First-principles data

BaSr2AlO4F (space group I4/mcm, tetragonal), Mg-for-Al substitution (Mg_Al); r²SCAN with HSE06 band edges (remark: further charges may be stable); (0/−) thermodynamic transition level above the valence band edge 1.34 eV; (0/−) thermodynamic transition level below the conduction band edge 4.77 eV